{"compound": "Mg(HF)2(BF4)2", "space_group": "P21/c", "system": "orbitals: B F H Mg", "method": "r2SCAN+rVV10", "E_exf per unit area [meV/Å^2]": 9.5, "proportion of boron s states at the top of the valence band of a free-standing single layer [%]": 0.0, "B p-projected share of the highest occupied states of the isolated monolayer [%]": 0.0, "proportion of fluorine s states at the top of the valence band of a free-standing single layer [%]": 0.0, "F p-projected share of the highest occupied states of the isolated monolayer [%]": 100, "proportion of hydrogen s states at the top of the valence band of a free-standing single layer [%]": 0.0}
{"compound": "MgBeH3F7", "space_group": "P3", "method": "r2SCAN+rVV10", "E_exf per unit area [meV/Å^2]": 14.5}
{"compound": "LiTlO", "space_group": "Pmmn", "method": "r2SCAN+rVV10", "E_exf per unit area [meV/Å^2]": 24.4, "monolayer ionization potential [eV]": 4.99, "areal magnetization of an isolated monolayer [μB per nm²]": 0, "theoretical monolayer Eg,dir − Eg [eV]": 0.69, "theoretical bandgap difference ΔEg (isolated layer minus bulk crystal) [eV]": -0.05}
{"compound": "Sr3Fe2O5Br2", "space_group": "I4/mmm", "method": "r2SCAN+rVV10", "E_exf per unit area [meV/Å^2]": 19.6, "exfoliation energy without dispersion correction [meV/Å^2]": 4.6}
{"compound": "lutetium oxide chloride", "space_group": "R-3m", "method": "r2SCAN+rVV10", "E_exf per unit area [meV/Å^2]": 13.8}
{"compound": "TeSe2", "space_group": "C2/m", "method": "r2SCAN+D4", "E_exf per unit area [meV/Å^2]": 16.7}
{"compound": "TiAs2S5", "space_group": "C2", "method": "vdW-DF-cx", "E_exf per unit area [meV/Å^2]": 25.2}
{"compound": "RaPbF4", "space_group": "P4/nmm", "method": "r2SCAN+rVV10", "E_exf per unit area [meV/Å^2]": 21.0}
{"compound": "K2MoTe4", "space_group": "I-42m", "method": "PBE", "E_exf per unit area [meV/Å^2]": 5.5}
{"compound": "Y3SbTe2Cl2", "space_group": "Cmmm", "method": "r2SCAN+rVV10", "E_exf per unit area [meV/Å^2]": 13.2}
{"compound": "aluminum oxide chloride", "space_group": "Pca21", "method": "r2SCAN+D4", "E_exf per unit area [meV/Å^2]": 9.0, "monolayer ionization potential [eV]": 8.48, "areal magnetization of an isolated monolayer [μB per nm²]": 0, "theoretical monolayer Eg,dir − Eg [eV]": 0.00, "theoretical bandgap difference ΔEg (isolated layer minus bulk crystal) [eV]": 0.26}
{"compound": "tungsten(IV) telluride", "space_group": "R3m", "method": "r2SCAN+D4", "E_exf per unit area [meV/Å^2]": 19.0}